{"compound": "cubic calcium dichloride", "space_group": "Fm-3m", "system": "neutral Ca vacancy, 24-atom cell", "method": "BLYP", "total spin magnetic moment of the cell [Bohr magnetons]": 0.019, "largest single-site spin moment (m_max) [Bohr magnetons]": 0.001}